{"compound": "gaseous CoFCl(tmeda)", "system": "name: chlorofluoro(tetramethylethylenediamine)cobalt", "method": "binary-encounter-Bethe (BEB) theory on G0W0 levels//ωB97X-D3(BJ)", "remark": "not checked against measurements", "electron-impact total ionization cross section (TICS) at 10 eV [Å²]": 0.174, "electron-impact total ionization cross section (TICS) at 12 eV [Å²]": 0.990, "electron-impact total ionization cross section (TICS) at 15 eV [Å²]": 3.26, "electron-impact total ionization cross section (TICS) at 20 eV [Å²]": 8.93, "electron-impact total ionization cross section (TICS) at 30 eV [Å²]": 18.1, "electron-impact total ionization cross section (TICS) at 50 eV [Å²]": 26.5}
{"compound": "gaseous SiH(vinyl)", "system": "name: hydrido(vinyl)silicon", "method": "binary-encounter-Bethe (BEB) theory on G0W0 levels//ωB97X-D3(BJ)", "remark": "not checked against measurements", "electron-impact total ionization cross section (TICS) at 10 eV [Å²]": 0.318, "electron-impact total ionization cross section (TICS) at 12 eV [Å²]": 1.04, "electron-impact total ionization cross section (TICS) at 15 eV [Å²]": 2.43, "electron-impact total ionization cross section (TICS) at 20 eV [Å²]": 4.66, "electron-impact total ionization cross section (TICS) at 30 eV [Å²]": 7.58, "electron-impact total ionization cross section (TICS) at 50 eV [Å²]": 9.46}
{"compound": "gaseous TiCl3(NHtBu)", "system": "name: (tert-butylamido)trichlorotitanium", "method": "binary-encounter-Bethe (BEB) theory on G0W0 levels//ωB97X-D3(BJ)", "remark": "not checked against measurements", "electron-impact total ionization cross section (TICS) at 10 eV [Å²]": 0.00813, "electron-impact total ionization cross section (TICS) at 12 eV [Å²]": 0.365, "electron-impact total ionization cross section (TICS) at 15 eV [Å²]": 3.47, "electron-impact total ionization cross section (TICS) at 20 eV [Å²]": 9.92, "electron-impact total ionization cross section (TICS) at 30 eV [Å²]": 18.8, "electron-impact total ionization cross section (TICS) at 50 eV [Å²]": 25.9}
{"compound": "gaseous Ba(OH)2", "system": "name: dihydroxobarium", "method": "binary-encounter-Bethe (BEB) theory on G0W0 levels//ωB97X-D3(BJ)", "remark": "not checked against measurements; too low, as an outer core shell is left out", "electron-impact total ionization cross section (TICS) at 10 eV [Å²]": 0.388, "electron-impact total ionization cross section (TICS) at 12 eV [Å²]": 1.33, "electron-impact total ionization cross section (TICS) at 15 eV [Å²]": 2.72, "electron-impact total ionization cross section (TICS) at 20 eV [Å²]": 4.71, "electron-impact total ionization cross section (TICS) at 30 eV [Å²]": 7.05, "electron-impact total ionization cross section (TICS) at 50 eV [Å²]": 8.89}
{"compound": "gaseous ZnMe2(thf)", "system": "name: dimethyl(tetrahydrofuran)zinc", "method": "binary-encounter-Bethe (BEB) theory on G0W0 levels//ωB97X-D3(BJ)", "remark": "not checked against measurements", "electron-impact total ionization cross section (TICS) at 10 eV [Å²]": 0.188, "electron-impact total ionization cross section (TICS) at 12 eV [Å²]": 0.774, "electron-impact total ionization cross section (TICS) at 15 eV [Å²]": 2.90, "electron-impact total ionization cross section (TICS) at 20 eV [Å²]": 7.43, "electron-impact total ionization cross section (TICS) at 30 eV [Å²]": 14.4, "electron-impact total ionization cross section (TICS) at 50 eV [Å²]": 20.4}
{"compound": "gaseous AsH2(tBu)", "system": "name: (tert-butyl)arsine", "method": "binary-encounter-Bethe (BEB) theory on G0W0 levels//ωB97X-D3(BJ)", "remark": "not checked against measurements", "electron-impact total ionization cross section (TICS) at 10 eV [Å²]": 0.158, "electron-impact total ionization cross section (TICS) at 12 eV [Å²]": 0.736, "electron-impact total ionization cross section (TICS) at 15 eV [Å²]": 2.65, "electron-impact total ionization cross section (TICS) at 20 eV [Å²]": 6.64, "electron-impact total ionization cross section (TICS) at 30 eV [Å²]": 12.2, "electron-impact total ionization cross section (TICS) at 50 eV [Å²]": 16.2}
{"compound": "gaseous RuH(PF3)3", "system": "name: hydridotris(trifluorophosphine)ruthenium", "method": "binary-encounter-Bethe (BEB) theory on G0W0 levels//ωB97X-D3(BJ)", "remark": "not checked against measurements", "electron-impact total ionization cross section (TICS) at 10 eV [Å²]": 0.153, "electron-impact total ionization cross section (TICS) at 12 eV [Å²]": 0.853, "electron-impact total ionization cross section (TICS) at 15 eV [Å²]": 2.21, "electron-impact total ionization cross section (TICS) at 20 eV [Å²]": 5.56, "electron-impact total ionization cross section (TICS) at 30 eV [Å²]": 12.7, "electron-impact total ionization cross section (TICS) at 50 eV [Å²]": 20.0}
{"compound": "gaseous Sb(OH)(OiPr)2", "system": "name: hydroxodiisopropoxoantimony", "method": "binary-encounter-Bethe (BEB) theory on Hartree-Fock orbitals with an ωB97M-V threshold", "remark": "not checked against measurements", "electron-impact total ionization cross section (TICS) at 10 eV [Å²]": 0.0618, "electron-impact total ionization cross section (TICS) at 12 eV [Å²]": 0.367, "electron-impact total ionization cross section (TICS) at 15 eV [Å²]": 1.88, "electron-impact total ionization cross section (TICS) at 20 eV [Å²]": 6.66, "electron-impact total ionization cross section (TICS) at 30 eV [Å²]": 14.4, "electron-impact total ionization cross section (TICS) at 50 eV [Å²]": 21.4}